Simulation summary

## Ge_Si at the PtSi(001)/Si(001) interface, areal density 0.84 × 10¹⁴ cm⁻²
r2SCAN results
remark: an idealized interface; this method failed its lab check
energy relative to the main interface site (in place of Si, in the interior of Si): 0.12 eV
energy relative to the main interface site (in place of Si, in the seventh atomic layer of Si): 0.12 eV
energy relative to the main interface site (in place of Si, in the third atomic layer of Si): 0.07 eV
energy relative to the main interface site (in place of Si, in the second atomic layer of Si): 0.02 eV
energy relative to the main interface site (in place of Si, in the first atomic layer of Si): 0.00 eV
energy relative to the main interface site (in place of Si, in the interior of PtSi): 0.58 eV